Calculated properties

crystal & symmetry & case & theory & result \\
\hline
MgAuCu2 & I-4m2 & - & rSCAN & ΔE_f -0.22 eV atom⁻¹ \\
Ru2Al3 & I4/mmm, no. 139 & ε = +2% along [100], all other strain components zero & PET-OMat-S (machine-learned potential) & lowest zone-centre optic mode frequency (negative when imaginary) 136.1 cm^-1 \\